First-principles data

[r²SCAN] LuMoO4Cl (P-1), -1% biaxial strain in the (001) plane: longest distance from Cl to its first shell of neighbours = 2.690 Å, strain normal to the (001) plane = 0.783 %
[HSE] Na2AgCl3 (Immm): longest distance from Cl to its first shell of neighbours = 2.836 Å
[r²SCAN] Cs2HgClBr3 (Immm), -1% biaxial strain in the (100) plane: longest distance from Cl to its first shell of neighbours = 2.784 Å, strain normal to the (100) plane = 0.818 %
[HSE06+D3] Cl3F (Cmc21), at 2 GPa: longest distance from Cl to its first shell of neighbours = 1.967 Å, change in volume = -21.23 %